When arsenic incorporated on the indium sublattice (AsIn) in cubic InP in F-43m (charge +1, spin 1/2, about Td symmetry, nucleus: In with 4 P at 2.55 to 2.61 Å, 2.61 Å from the atom with the most spin, mean of 12 alike) is calculated with hybrid DFT (HSE06) (remark: the isotropic part lacks core polarization), the A_iso(¹¹⁵In) is -10.9 MHz and the ¹¹⁵In anisotropic HF coupling A_aniso (A∥ = A_iso + 2A_aniso) is 1.57 MHz.
We ran LAK on r2SCAN geometries on an O atom (bonded to 2 Ga and 1 Zn; 3.09 Å from the defect) at an O vacancy (charge 0; the missing O was bonded to 2 In, 1 Ga and 1 Zn; nearest metals Zn at 1.6 Å, Ga at 1.7 Å, In at 2.4 Å, In at 2.6 Å and In at 3.5 Å) in amorphous indium gallium zinc oxide with an atomic ratio of In:Ga:Zn = 2:3:1 (remark: such values missed their lab check; a learned potential made the glass) and found that its C_Q(¹⁷O) is 4.54 MHz.
When niobium incorporated on the gallium sublattice (NbGa) in α-GaN (charge 0, spin 1, about C3v symmetry, nucleus: Ga with 4 N at 1.93 to 1.95 Å, 3.24 Å from the atom with the most spin, mean of 6 alike) is calculated with hybrid DFT (HSE06) (remark: the isotropic part lacks core polarization), the gallium-69 hyperfine parameter along the principal axis of weakest coupling is 47.7 MHz, the ⁶⁹Ga principal hyperfine coupling constant (second largest in magnitude) is 48.2 MHz and the largest-magnitude principal value of the ⁶⁹Ga hyperfine tensor is 53.2 MHz.
We ran DFT (r2SCAN) on an O atom (bonded to 2 Ga and 1 Zn at 1.84 to 1.98 Å) in amorphous Ga-Zn oxide (Ga:Zn = 2:1) (defect-free, quenched sample 4) (remark: such values missed their lab check; a learned potential made the glass) and found that its C_Q(¹⁷O) is -2.04 MHz and its electric field gradient asymmetry parameter is 0.85.
We ran rev-vdW-DF2 on H loss from adsorbed Rh(CH2CHCH2)(CO)2 to give Rh(CH2CHCH)(CO)2* and H* on the Al/Rh termination of RhAl(110) in the presence of preadsorbed Rh (15.8 atoms nm⁻²) (cell cross-section 1.01 nm^2) (remark: this method missed its lab check on clean surfaces' barriers) and found that its transition-state energy referenced to the vapour-phase reactant is -3.49 eV and its difference in gas-referenced transition-state energy between the covered and clean surfaces (covered − clean) is -1.62 eV.
We ran RPBE on Si diffusion along the symmetrical [1-10] tilt boundary (Σ = 3, (111) boundary plane) in body-centred cubic Mo (remark: the same calculation in r2SCAN missed its lab check) and found that its Si interstitial(cy) migration barrier along [1-10] is 1.68 eV and its Si interstitial(cy) migration barrier along [11-2] is 1.68 eV.
When an O atom (bonded to 2 In and 2 Zn at 1.92 to 2.27 Å) (the higher in coupling of 2 such) in amorphous In-Zn oxide (In:Zn = 1:1) (defect-free, quenched sample 7) is calculated with DFT (r2SCAN) (remark: such values missed their lab check; a learned potential made the glass), the C_Q(¹⁷O) is 2.05 MHz and the electric field gradient asymmetry parameter is 0.10.
We ran HSE06 (partly with r2SCAN force constants) + T-matrix and Boltzmann transport on the argon interstitial (Ar_{i}) in cubic diamond (C) (neutral, defect concentration 1 × 10²⁰ cm⁻³) (remark: the same calculation in r2SCAN missed its lab check; from a small supercell, whose images affect the defect strongly) and found that its average inverse phonon lifetime due to defects at 4 THz is 0.71 ns⁻¹, its average inverse phonon lifetime due to defects at 6 THz is 6.8 ns⁻¹, its average inverse phonon lifetime due to defects at 8 THz is 220 ns⁻¹, its average inverse phonon lifetime due to defects at 12 THz is 120 ns⁻¹, its average inverse phonon lifetime due to defects at 16 THz is 150 ns⁻¹ and its average inverse phonon lifetime due to defects at 24 THz is 130 ns⁻¹.
We ran r2SCAN molecular dynamics on the recoil ejection of Zn from the surface of reconstructed amorphous InGaZnO4 with OH, plus 3.4 HF per nm² (Zn given momentum along the outward surface normal, 3 Zn-O and 1 Zn-F bonds to the rest of the surface, Δz = 1.29 Å below the highest atom, 1.16 nm² cell, 0 K) (remark: not checked against measurements; may be off, as the trajectory didn't conserve energy well; a learned potential made the glass) and found that its estimated kinetic energy of outward center-of-mass motion of escaped ZnF(OH) for a recoil of 10.38 eV is 0.35 eV.
When the gas-phase protolysis Pt(CH3)2Cp(OH) + H2O → Pt(CH3)Cp(OH)2 + CH4 is calculated with ωB97X-D3(BJ), the singlet TS entropy relative to isolated reactants (T = 298 K, p = 1 bar) is -160.1 J/(mol K) and the ΔE_ZPE (singlet TS minus separated reactants) is -2.9 kJ/mol.
We ran r2SCAN+rVV10//rev-vdW-DF2 on adsorbed Ni(CH2CHCH2)(CH2CHCH) on Ni–Si-terminated NiSi(010) (lattice constants ordered b < a < c) (remark: the same calculation in rev-vdW-DF2 missed its lab check) and found that its formation energy with Ni(s), CH4(g) and H2(g) as reference states is 4.64 eV.
We ran r2SCAN+rVV10 on polar orthorhombic (Pca21) Hf0.5Zr0.5O2 with Y on 6.25% of the cation sites and P on 6.25% of the cation sites (stress-free, one quasi-random Hf14Zr14Y2P2O64 cell) and found that its cell volume per cation is 33.99 Å^3 and its avg. polar displacement of anions vs. ideal fluorite lattice sites is 0.247 Å.